Crystal, System, Theory, Remark, Result
V_O in amorphous In-Ga-O (In:Ga = 1:5 at. ratio), 180-atom sample no. 8, r2SCAN + transition-state theory, a learned potential made the glass; not checked against measurements, "E_a from an Arrhenius fit of the defect diffusivity over 100–400 °C, charge state +2 1.47 eV; common logarithm of the pre-exponential diffusion constant D₀ in cm² s⁻¹, charge state +2, 100 to 400 °C -1.5"
H interstitial defect in amorphous Ga2O3, 180-atom sample no. 4, HISS + transition-state theory with r2SCAN prefactors, "a learned potential made the glass; the activation energy is too high, to judge by measurements", "E_a from an Arrhenius fit of the defect diffusivity over 100–400 °C, charge state +1 1.41 eV; common logarithm of the pre-exponential diffusion constant D₀ in cm² s⁻¹, charge state +1, 100 to 400 °C -1.2"
interstitial H in amorphous In-Ga-Zn-O with an In:Ga:Zn atomic ratio of 2:3:1, 174-atom sample no. 4, DD-PBE0 + transition-state theory with r2SCAN prefactors, "a learned potential made the glass; the activation energy is too high, to judge by measurements", "E_a from an Arrhenius fit of the defect diffusivity over 100–400 °C, charge state +1 1.26 eV; common logarithm of the pre-exponential diffusion constant D₀ in cm² s⁻¹, charge state +1, 100 to 400 °C -2.2"
interstitial H in amorphous In-Ga-Zn-O with an In:Ga:Zn atomic ratio of 1:2:1, 171-atom sample no. 6, HSE06 (relaxed in HSE06) + transition-state theory with r2SCAN prefactors, "a learned potential made the glass; the activation energy is too high, to judge by measurements", "E_a from an Arrhenius fit of the defect diffusivity over 100–400 °C, charge state +1 1.19 eV; common logarithm of the pre-exponential diffusion constant D₀ in cm² s⁻¹, charge state +1, 100 to 400 °C -1.7"